DFT (PBEsol) run on N transport along the Σ9 (221)[1-10] symmetric tilt GB in bcc Mo (remark: the same calculation in r2SCAN missed its lab check) finished: segregation energy from its most stable site in bulk Mo (negative if bound) = -2.35 eV
DFT (PBEsol) run on S diffusion along the coincidence interface of Mo(001) with TiN(001), 8:9 lattice match, 45° rotation, strains of -0.7% and -0.7% in TiN (remark: the same calculation in r2SCAN missed its lab check; an idealized interface) finished: segregation energy from its most stable site in bulk Mo (negative if bound) = -2.38 eV